{"compound": "pseudomorphic Co on Ag(100)", "system": "1 monolayer", "method": "r2SCAN+rVV10", "work function, φ [eV]": 4.35, "closest film–substrate contact to Ag, first film layer [Å]": 2.68, "net atomic charge from Bader analysis, per first-layer atom [e]": 0.15, "absolute value of the Hirshfeld-projected spin moment per atom, top layer [μB]": 2.00, "d-band centre of the outermost atomic layer, referenced to the Fermi energy [eV]": -1.12}
{"compound": "alpha-GaN", "system": "antisite nitrogen on the gallium sublattice (NGa), net spin moment: 0 μB for charge 0, 1 μB for charge -1, metastable defect configuration for charge 0", "method": "HISS", "remark": "such values missed their lab check", "Eem^vert (e⁻ capture, initial q = 0) [eV]": 0.81, "vertical optical ionization energy, electron to the conduction band, initial charge state -1 [eV]": 2.59, "vertical emission energy for radiative hole capture at charge state -1 [eV]": 1.47, "vertical photoionisation energy for hole release from charge state 0 [eV]": 3.24}
{"compound": "thermal ALD of MoSi2 on Si-terminated tetragonal MoSi2(112) from MoO2Cl2, then SiH3CH3", "system": "doses: 10 Pa for 2 s then 100 Pa for 10 s, with 5 s purges", "method": "a mean-field microkinetic model on optB88-vdW//rev-vdW-DF2 (worse than guessing on published processes)", "remark": "this model missed its lab check; some by-products' volatility is assumed; saturation is unsure, as dense layers rebuild the surface; no growth of MoSi2, with solid SiO2 favoured; that may be false, as this functional puts deposition too far uphill", "net Mo GPC at 100 °C [atoms/nm²]": 0.00, "net Si GPC at 100 °C [atoms/nm²]": 0.00, "net Mo GPC at 200 °C [atoms/nm²]": 0.00, "net Si GPC at 200 °C [atoms/nm²]": 0.00, "net Mo GPC at 400 °C [atoms/nm²]": 0.00, "net Si GPC at 400 °C [atoms/nm²]": 0.00}
{"compound": "gaseous BCl(NEtMe)", "system": "name: chloro(ethylmethylamido)boron", "method": "binary-encounter-Bethe (BEB) theory on Hartree-Fock orbitals with an ωB97M-V threshold", "remark": "not checked against measurements", "Maxwellian EII rate coefficient at kT_e = 2 eV [m³/s]": 4.6e-16, "Maxwellian EII rate coefficient at kT_e = 3 eV [m³/s]": 3.1e-15, "Maxwellian EII rate coefficient at kT_e = 5 eV [m³/s]": 1.9e-14, "Maxwellian EII rate coefficient at kT_e = 10 eV [m³/s]": 9.9e-14}
{"compound": "amorphous In-Ga-Zn oxide (In:Ga:Zn = 2:1:1)", "system": "Zn atom (neighbours O at 1.89, 1.90 and 1.97 Å; nearest metal In at 2.97 Å; 1.92 Å from the defect) at an O vacancy (charge +1; the missing O was bonded to 3 In and 1 Zn; nearest metals Zn at 1.9 Å, In at 2.0 Å, In at 2.4 Å, In at 2.7 Å and Zn at 3.5 Å)", "method": "LAK on r2SCAN geometries", "remark": "not checked against measurements; a learned potential made the glass; the isotropic part lacks core polarization; this form is never the stable one in HSE06", "isotropic HFCC of ⁶⁷Zn [MHz]": 37.4, "smallest-magnitude ⁶⁷Zn A-tensor principal component [MHz]": 28.9, "intermediate-magnitude principal value of the ⁶⁷Zn hyperfine tensor [MHz]": 31.1, "⁶⁷Zn hyperfine coupling Azz (largest-magnitude principal value) [MHz]": 52.1}
{"compound": "Si", "space_group": "Fd-3m", "system": "ordered alloy with Ge substituting for 1 of 16 Si atoms, cell formula Si15Ge, SG F-43m, charge 0, shear plane (111), shear direction [11-2], other σij = 0", "method": "r2SCAN", "length of the most stretched Si–Ge bond at 17.5% shear strain [Å]": 2.424, "length of the most stretched Si–Ge bond at 21% shear strain [Å]": 2.431, "length of the most stretched Si–Ge bond at 24.5% shear strain [Å]": 2.439, "length of the most stretched Si–Ge bond at 28% shear strain [Å]": 2.446, "length of the most stretched Si–Ge bond at 31.5% shear strain [Å]": 2.457, "length of the most stretched Si–Ge bond at 33.2% shear strain [Å]": 2.462}
{"compound": "amorphous Ga2O3", "system": "O atom (bonded to 4 Ga; 2.39 Å from the defect) at an O vacancy holding one H (charge +1; as H on metal; the missing O was bonded to 3 Ga; nearest metals Ga at 1.7 Å, Ga at 2.0 Å, Ga at 2.0 Å, Ga at 2.9 Å and Ga at 3.1 Å)", "method": "HSE06 on r2SCAN geometries", "remark": "such values missed their lab check; a learned potential made the glass", "¹⁷O C_Q [MHz]": 4.09}
{"compound": "methylated amorphous SiO2 (a model of SiOCH), with 2.8 Si-CH3 and 1.4 OH per nm²", "system": "B2H6 adsorbed, 1.45 nm² cell", "method": "HSE06-D3(BJ)//r2SCAN+rVV10", "remark": "not checked against measurements; one patch of a glass that a learned potential made; the slab may have a lower form", "E_ads of the molecule (negative = bound) [eV]": -0.47}